Calculated properties

According to DFT-r2SCAN, AcPa2Pt3P3 (space group P-6m2) has a magnetization M of 0.00 μ_B/atom.

According to DFT-r2SCAN, Ce<sub>2</sub>ON<sub>2</sub> (space group P-3m1) has a magnetization M of 0.00 μ_B/atom.

At the DFT-PBEsol level, Ti<sub>2</sub>Ta (space group P6/mmm) shows a magnetization M of 0.00 μ_B/atom.

At the r2SCAN+rVV10 level, ZnBe<sub>2</sub>Cl<sub>6</sub> (space group Ibam) shows a magnetization M of 0.00 μ_B/atom.

At the DFT-PBE level, ThRuBi (space group F-43m) shows a magnetization M of 0.00 μ_B/atom.

According to DFT-r2SCAN, ScRh<sub>6</sub>Ir<sub>2</sub> (space group Immm) (remark: the magnetic order is undecided) has a magnetization M of 0.12 μ_B/atom.

According to r2SCAN+rVV10, Pb2PaO4Cl (space group P4/mmm) has a magnetization M of 0.00 μ_B/atom.

According to DFT-HSE06, ZnGaSnP<sub>3</sub> (space group C222<sub>1</sub>) has a magnetization M of 0.00 μ_B/atom.

At the DFT-r2SCAN level, Ba6AgInN2 (space group P-6m2) shows a magnetization M of 0.00 μ_B/atom.

At the DFT-r2SCAN level, SrAcTl<sub>2</sub> (space group Amm2) shows a magnetization M of 0.00 μ_B/atom.

At the r2SCAN+rVV10 level, AcSbTe3Se (space group P4/nmm) shows a magnetization M of 0.00 μ_B/atom.

At the DFT-PBE level, mercuric fluoride (HgF<sub>2</sub>) (space group P4<sub>2</sub>/mnm) shows a magnetization M of 0.00 μ_B/atom.